First-principles data

According to PBEsol, the (11-20) face of Pb3Sn2Se4Te in R3m, No. 160 (8.6 Å film) has a calculated E_gap of 0.72 eV. At the HSE06 level, Ta3W2Ru in P4/mmm, No. 123 shows a calculated E_gap of 0.00 eV. At the r²SCAN level, Sb_{Se} in plumboselite (Pb3SeO5) (1 in 4) (remark: doubtful: it includes the strain energy of another functional's geometry) shows a substitutional energy of 0.24 eV. At the PBEsol+DMFT level, MnFePd3Ni3 in Pmmm, No. 47 shows a maximum dynamically screened moment of a d shell in the paramagnetic state of 3.918 μ_B and a largest instantaneous d-shell moment m_inst of 4.016 μ_B. At the r²SCAN level, Ca_{Mg}^{0} in CaMg2Zn9 in C2/m, No. 12 (36-atom cell, from the pure elements) shows a formation enthalpy of -0.26 eV. At the HSE12s level, the (100) surface of Ba6CaMg in I4/mmm (6.4 Å film) (remark: doubtful: it includes the strain energy of another functional's geometry) shows an E_surf of 0.29 J/m². At the r²SCAN level, V_{Y}^{0} (next to 4 Mg and 8 Y) in CaMgY2 in P4mm, No. 99 (32-atom cell) shows an avg. 1NN radial relaxation around the defect (+ outward, − inward) of -0.028 Å and a maximum host-atom displacement Δr_max of 0.246 Å. At the PBEsol level, Bi_{Nb} (site 2 of 2) in α-Nb2C in Pnma, No. 62 (1 in 16) shows a N(E) within ~0.4 eV of EF of 0.457 states/eV per atom. According to HSE06, a neutral Fe vacancy (site 2 of 2) in FeNi2 in P-62m (27-atom cell) (remark: doubtful: the cells may be in different spin or electronic states, so their differences needn't come from the stated change) has a N(E) within ~0.4 eV of EF of 0.261 states/eV per atom, a degree of spin polarisation around EF of -9.03 %, a total spin magnetic moment of the cell of 38.85 μ_B and a largest atomic spin magnetic moment of 3.461 μ_B. According to HISS, a film, in (0001) orientation, of Zr3In (about 10 Å thick, with Sn for the outermost In) has a N(E) within ~0.2 eV of EF of 0.991 states/eV per atom. At the PBEsol level, V_{Pt}^{0} in MnPtCu2 in P4/mmm, No. 123 (32-atom cell, from the pure elements) shows a formation enthalpy of 2.58 eV. At the PBEsol level, Ni_{Cu} in AgCuIn4 in Fmmm, No. 69 (1 in 4) shows a N(E) within ~0.4 eV of EF of 0.382 states/eV per atom.